Simulation summary

Calculations on a free-standing (101) slab of tetragonal (P42/nmc) HfO2 with 6 cation layers (indexed on a 3.6 × 3.6 × 5.2 Å cell, bare, doped with 1 Nb for Hf and 1 N for O per 45 Å² cell, dopants in the outermost cation layer) with one-shot HSE06 on r2SCAN+rVV10 orbitals and geometries (remark: not checked against measurements; the doped film is only metastable) yield a solution energy (taking up monoclinic NbON and giving off monoclinic HfO2) of 0.228 eV per Nb.